CH3CHO/Rh(111) adsorption system by rev-vdW-DF2 (remark: some starts fell apart, so it may be short-lived) => minimum adsorbate–surface C–Rh distance 2.09 Å, minimum adsorbate–surface O–Rh distance 2.13 Å, maximum C-H bond length within the adsorbate 1.11 Å, internal C-C bond length of the adsorbate 1.51 Å, d(C–O) in the adsorbate 1.39 Å